First-principles data

ordered Cd$_{0.8}$Hg$_{0.2}$O(100) surface [C2/m], 19.3 Å film by r2SCAN → average nearest-neighbor distance 2.219 Å, slab thickness between the outermost nuclei 18.26 Å, smallest interatomic separation 2.048 Å
IrLa$_2$Ge, (100) slab, about 11 Å thick (on the ordered crystal's own axes), with Y for the outermost La by PBEsol → average nearest-neighbor distance 2.791 Å, distance between the outermost atomic planes 9.236 Å, nearest-neighbor distance between a substituted site and the rest of the film 2.839 Å
CuSc$_2$Se(010) surface [Cmcm], 10.5 Å film by r2SCAN → average nearest-neighbor distance 2.698 Å, slab thickness between the outermost nuclei 8.434 Å, smallest interatomic separation 2.576 Å
In$_2$BP$_3$(100) surface [I-4m2], 7.5 Å film by r2SCAN → average nearest-neighbor distance 2.257 Å, slab thickness between the outermost nuclei 6.237 Å, smallest interatomic separation 1.927 Å
VHfSe$_4$ [P2$_1$/m], two-dimensional crystal, 2 layers by r²SCAN+D3(BJ) → average nearest-neighbor distance 2.546 Å, distance between the outermost atomic planes 9.455 Å, mean layer spacing 6.183 Å
ordered WSi$_{1.5}$Ge$_{0.5}$(010) surface [Amm2], 6.9 Å film by r2SCAN → average nearest-neighbor distance 2.521 Å, slab thickness between the outermost nuclei 5.103 Å, smallest interatomic separation 2.466 Å
Cu$_2$La$_2$O$_5$(010) surface [Pbam], 10.4 Å film by r2SCAN → average nearest-neighbor distance 2.018 Å, slab thickness between the outermost nuclei 9.462 Å, smallest interatomic separation 1.898 Å
GaIn$_3$PSb$_3$(11-20) surface [R3m], 11.1 Å film by r2SCAN → average nearest-neighbor distance 2.654 Å, slab thickness between the outermost nuclei 9.892 Å, smallest interatomic separation 2.514 Å
BiTeS(110) surface [C2/m], 8.2 Å film by PBEsol → average nearest-neighbor distance 2.687 Å, slab thickness between the outermost nuclei 6.503 Å, smallest interatomic separation 2.554 Å
SnAlZn$_2$Ba(100) surface [I4mm], 9.2 Å film by r2SCAN → average nearest-neighbor distance 2.816 Å, slab thickness between the outermost nuclei 7.209 Å, smallest interatomic separation 2.567 Å
eta-Sn$_4$Au(010) surface [Ccce], 5.9 Å film by r2SCAN → average nearest-neighbor distance 2.829 Å, slab thickness between the outermost nuclei 2.872 Å, smallest interatomic separation 2.829 Å
NiSiP2 [P3m1], (11-20) surface, 8.6 Å film by r2SCAN → average nearest-neighbor distance 2.191 Å, slab thickness between the outermost nuclei 6.947 Å, smallest interatomic separation 2.122 Å
MnTa$_2$(001) surface [I4/mmm], 19.3 Å film by r2SCAN → average nearest-neighbor distance 2.636 Å, slab thickness between the outermost nuclei 17.51 Å, smallest interatomic separation 2.595 Å
GaAlP2 [P2/m], (001) surface, 6.5 Å film by HSE06 → average nearest-neighbor distance 2.289 Å, slab thickness between the outermost nuclei 7.506 Å, smallest interatomic separation 2.287 Å
ZnCd$_2$SeTe$_2$(010) surface [Cm], 6.6 Å film by HSE06 → average nearest-neighbor distance 2.573 Å, slab thickness between the outermost nuclei 4.940 Å, smallest interatomic separation 2.391 Å
GaFe$_2$Mn(100) surface [Immm], 8.8 Å film by r2SCAN → average nearest-neighbor distance 2.516 Å, slab thickness between the outermost nuclei 8.345 Å, smallest interatomic separation 2.433 Å